Simulation summary

At the r2SCAN level, Ta2O5 (Pbam) (remark: doubtful) shows a lattice constant a of 5.643 Å and a lattice constant b of 12.02 Å.